CaNiH3BP2O10 in C2/c, monoclinic by r2SCAN+U => mean atomic spin moment of nickel including its induced spin density 2 Bohr magnetons
La2NiFeO6 in C2/m, monoclinic by DFT-r2SCAN => mean atomic spin moment of nickel including its induced spin density 1.58 Bohr magnetons, mean atomic spin moment of iron including its induced spin density 4.4 Bohr magnetons
SrRhO2 in Cmcm, orthorhombic by DFT-r2SCAN => mean atomic spin moment of rhodium including its induced spin density 0.40 Bohr magnetons
Rb2Co(SO4)2·6H2O in P21/c, monoclinic by r2SCAN+U => mean atomic spin moment of cobalt including its induced spin density 3 Bohr magnetons
Na2UMoO6 in P21/c, monoclinic by r2SCAN+U => mean atomic spin moment of molybdenum including its induced spin density 2 Bohr magnetons
Ba2YPtO6 in Fm-3m, cubic by DFT-r2SCAN => mean atomic spin moment of platinum including its induced spin density 0.99 Bohr magnetons
β-VO(SO4) in Pnma by r2SCAN+U => mean atomic spin moment of vanadium including its induced spin density 1 Bohr magnetons
SrFeRhP2 in I-4m2, tetragonal by DFT-r2SCAN (remark: With all its spins parallel, the crystal lies 82 meV per spin above this order in r2SCAN, which is far less than in the model. So its spins don't follow the model, and none of these values can be relied on) => mean atomic spin moment of iron including its induced spin density 2.09 Bohr magnetons
Ca2NiTeO6 in P21/c, monoclinic by r2SCAN+U => mean atomic spin moment of nickel including its induced spin density 2 Bohr magnetons
Ca3Mn2O7 in Cmcm, orthorhombic by DFT-r2SCAN => mean atomic spin moment of manganese including its induced spin density 2.93 Bohr magnetons
Eu2H3Br in P-3m1, trigonal by r2SCAN+U => mean atomic spin moment of europium including its induced spin density 6.99 Bohr magnetons
BaSrNi2P2 in P-3m1, trigonal by DFT-r2SCAN => mean atomic spin moment of nickel including its induced spin density 0.12 Bohr magnetons